{"compound": "tetragonal Ta4FeZn", "space_group": "P4/mcc", "method": "r²SCAN", "volume per atom [Å^3/atom]": 16.2}
{"compound": "Ni2AuCu", "space_group": "I-4m2", "system": "neutral Ni vacancy (site 1 of 2), 32-atom cell", "method": "r²SCAN", "D(E) averaged from about 0.4 eV below to about 0.4 eV above EF [states/eV per atom]": 0.843, "spin polarization near EF [%]": -61.23, "total spin magnetic moment of the cell [μB]": 9.058, "largest local spin magnetic moment μ_spin [μB]": 0.729}
{"compound": "trigonal Co2NiAl3", "space_group": "P3m1", "system": "(11-20) facet, 4.0 Å thin film", "method": "PET-OMat-S (machine-learned potential)", "surface energy γ [J m-2]": 1.64}
{"compound": "pyrochlore lutetium stannate", "system": "point defect Sr_Lu, 1 in every 8 substituted", "method": "HSE", "remark": "doubtful: it includes the strain energy of another functional's geometry", "ΔE_sub [eV]": 4.88}
{"compound": "monoclinic W5MoIr5Cu", "space_group": "Pm", "system": "neutral point defect Ir_W (site 3 of 5), 24-atom supercell", "method": "HSE", "D(E) averaged from about 0.4 eV below to about 0.4 eV above EF [states/eV per atom]": 0.463}
{"compound": "tetragonal LuCuAs2", "space_group": "P4/nmm", "method": "vdW-DF", "D(E) averaged from about 0.2 eV below to about 0.2 eV above EF [states/eV per atom]": 0.198}
{"compound": "Al2SeSTe", "space_group": "Cc", "method": "HSE12", "median energy of optical transitions [eV]": 6.769}
{"compound": "tetragonal Cu2Te2O5Cl2", "space_group": "P-4", "system": "point defect S_Cl, 25% S-doped", "method": "TPSSh", "remark": "not the ground state; doubtful", "theoretical widest DOS gap near the Fermi level EF [eV]": 1.139}
{"compound": "trigonal Ti6AlSn", "space_group": "P-3m1", "method": "r²SCAN", "unit cell dimension a [Å]": 5.825, "c [Å]": 9.381, "mass density [g/cm³]": 5.216, "average nearest-neighbor distance [Å]": 2.850, "mean bond length at the Sn site for 12-fold coordination [Å]": 2.915}
{"compound": "Ti3GaC", "space_group": "Cmcm", "method": "r²SCAN", "D(E) averaged from about 0.4 eV below to about 0.4 eV above EF [states/eV per atom]": 0.614}
{"compound": "hexagonal Y2RuIn3", "space_group": "P6_3/mmc", "method": "GGA-PBEsol", "elastic stiffness c33 [GPa]": 193.4, "elastic stiffness c44 [GPa]": 64.54, "ν (Hill average)": 0.278, "longitudinal sound velocity vl (polycrystalline) [km s⁻¹]": 4.499, "transverse acoustic velocity vT in polycrystalline form [km s⁻¹]": 2.496, "θD from elastic constants [K]": 296.2}
{"compound": "tetragonal Pb3SnS2Se2", "space_group": "P4/mmm", "system": "(110) facet, 8.9 Å thin film", "method": "r²SCAN", "ionization energy [eV]": 4.33}
{"compound": "CoNi3Cu2", "space_group": "Pmn21", "system": "(100) surface, 3.7 Å film", "method": "GGA-PBEsol", "work function Φ [eV]": 4.59}
{"compound": "rhombohedral Ni2AuSn4", "space_group": "R-3m", "system": "neutral point defect Sn_Ni, relative to the pure elements, supercell of 28 atoms", "method": "SevenNet-0 (machine-learned potential)", "E_form [eV]": 1.67}
{"compound": "α-PbO2-type SnO2", "space_group": "Pbcn", "system": "Pd substituting for Sn, 1 in 8", "method": "r2SCAN+D3(BJ)-ATM", "ΔE_sub [eV]": 4.70}
{"compound": "BaSc2O4", "space_group": "I41/amd", "system": "Pb substituting for Sc, 1 in 8", "method": "r2SCAN+rVV10", "ΔE_sub [eV]": 7.21}
{"compound": "tetragonal Cu2HgSnTe4", "space_group": "I-42m", "method": "r2SCAN+rVV10", "theoretical occupied-unoccupied gap [eV]": 0.000}
{"compound": "Ti2CN", "space_group": "P-1", "system": "neutral C vacancy (site 1 of 2), 24-atom cell", "method": "HISS", "D(E) averaged from about 0.4 eV below to about 0.4 eV above EF [states/eV per atom]": 0.260}
{"compound": "orthorhombic FeRh2Al8", "space_group": "Immm", "method": "PBEsol+DMFT", "remark": "not the ground state", "max. long-lived d moment (PM state) [μB]": 0.845, "largest instantaneous d-shell magnetic moment [μB]": 1.798, "quasi-particle mass in units of the bare band mass": 2.028}
{"compound": "KBa2BiO5", "space_group": "Immm", "method": "GGA-PBEsol", "CBM effective mass [m₀]": 0.72}
{"compound": "trigonal ZrPd2O6", "space_group": "P-31m", "method": "GGA-PBEsol", "lowest zone-center optical phonon frequency (negative if imaginary) [cm⁻¹]": 193.9}
{"compound": "tetragonal Cr12Ga2Sn", "space_group": "I4/m", "method": "MACE-MPA-0 (machine-learned potential)", "compression modulus [GPa]": 165}
{"compound": "cubic ZrAuIn", "space_group": "F-43m", "system": "point defect Cd_In, 1 in every 8 substituted", "method": "r²SCAN", "unit cell dimension a [Å]": 6.469, "average distance from the impurity site to the 4 nearest atoms [Å]": 2.812, "ΔV/V (per-atom volumes) [%]": 0.049}
{"compound": "Ca2Mg3Zn", "space_group": "P63/mmc", "method": "r²SCAN", "volume per atom [Å^3/atom]": 25.7}
{"compound": "tetragonal La2Pd3InSi4", "space_group": "P-4m2", "method": "r²SCAN", "D(E) averaged from about 0.4 eV below to about 0.4 eV above EF [states/eV per atom]": 0.329}
{"compound": "tetragonal Sc3InN4", "space_group": "I4/mmm", "system": "point defect Si_In, 1 in every 4 substituted", "method": "GGA-PBEsol", "remark": "doubtful", "ΔE_sub [eV]": -0.83}
{"compound": "tetragonal MnCo4Ga5", "space_group": "P4/mmm", "system": "(110) facet, 5.9 Å thin film", "method": "GGA-PBEsol", "remark": "doubtful", "spin polarization near EF [%]": -18.75}
{"compound": "tetragonal TaRu2Ge", "space_group": "I4/mmm", "system": "(100) facet, 10.3 Å thin film", "method": "GGA-PBEsol", "work function Φ [eV]": 4.58}
{"compound": "Ga5P4Sb", "space_group": "Cm", "method": "GGA-PBEsol", "theoretical minimum vertical band gap [eV]": 0.793}
{"compound": "monoclinic Hf2Zr3C5", "space_group": "C2/m", "system": "(100) facet, 14.2 Å thin film", "method": "r²SCAN", "work function Φ [eV]": 3.58}
{"compound": "trigonal Ta3Cu2Al3", "space_group": "P3m1", "system": "(11-20) facet, 8.7 Å thin film", "method": "HISS", "theoretical electronic band gap [eV]": 0.00}
{"compound": "tetragonal Ga5As2Sb3", "space_group": "I-4m2", "system": "(100) facet, 6.3 Å thin film", "method": "HSE", "theoretical electronic band gap [eV]": 0.46}